## orthorhombic Hf2Zr4RuSn2 [Amm2, no. 38]
MACE-MPA-0 (machine-learned potential) results
remark: doubtful: it relaxed to a cell whose proportions differ from the given one's by over 8%
incompressibility: 110 GPa

## CaLiAs [P-6m2]
PET-OMAD-S (machine-learned potential) results
volume: 20.8 Å³/atom